Calculated properties

At the RPBE//rev-vdW-DF2 level, the reaction Ir(C2H4)2(Cp)* → Ir(C2H4)2* + (Cp)* on Ir(211) precovered with 5.5 H per nm² (slab cell with a surface area of 1.82 nm²) (remark: the barrier may be far too high, as the path may not begin at the reactant's lowest pose) shows a transition-state level on the energy profile, with the gas-phase reactant as zero of 1.35 eV.
According to RPBE//rev-vdW-DF2, the reaction Rh(CH2CHCHCH2)(Cp)* → Rh(Cp)* + CH2CHCHCH2* on Rh(111) precovered with 5.7 NH per nm² (slab cell with a surface area of 1.57 nm²) (remark: the barrier may be too high, as the path starts above the reactants' lowest state; the saddle has no imaginary mode on a rigid slab; DFT didn't follow the whole path) has a transition-state level on the energy profile, with the gas-phase reactant as zero of 2.46 eV.
At the optB88-vdW//rev-vdW-DF2 level, the reaction MoHCp(CO)3* → MoCp(CO)3* + H* on Mo(110) precovered with 11.4 O per nm² (slab cell with a surface area of 1.75 nm²) (remark: the same calculation in rev-vdW-DF2 missed its lab check on clean surfaces' barriers; the layer has a lower arrangement that the search missed) shows a transition-state level on the energy profile, with the gas-phase reactant as zero of -2.13 eV and a change in transition-state energy from the clean surface, with both energies relative to the gas of 3.10 eV.
According to optB88-vdW//rev-vdW-DF2, Ru(acac)2(CO)2* → Ru(CH3C(O)CHC(CH2)O)(acac)(CO)2* + H* on Ru(10-15)/CH3 (4.1 CH3 per nm²) (1.69 nm² cell, acac: acetylacetonate) (remark: the same calculation in rev-vdW-DF2 missed its lab check on clean surfaces' barriers; any barrier to entering the layer is left out) has a transition-state level on the energy profile, with the gas-phase reactant as zero of -1.86 eV.